formula & space group & case & theory & computed band gap [eV] \\
\hline
Ag2Cd & Immm, orthorhombic & (001) face, 9.0 Å thick layer & DFT-PBEsol & 0.00 \\
YTeCl & P63mc & (11-20) surface, 8.5 Å film & HSE06@PBE & 2.78 \\
SnGe2Se3 & P3m1, trigonal & (11-20) face, 6.0 Å thick layer & DFT-HSE06 & 0.74 \\
ordered Sc0.6Ga0.4N & I4/mmm, tetragonal & (110) face, 8.8 Å thick layer & DFT-PBEsol & 0.74 \\
Al2InGaO6 & R3 & - & HSE06@PBE & 5.07 \\
cubic potassium tetrahydroborate & F-43m, cubic & (110) face, 9.4 Å thick layer & DFT-HSE06 & 6.44 \\
LuTlPI & R3m, rhombohedral & - & DFT-PBEsol & 1.55 \\
sodium trisulfide & Cmc21, orthorhombic & - & DFT-PBEsol & 1.10 \\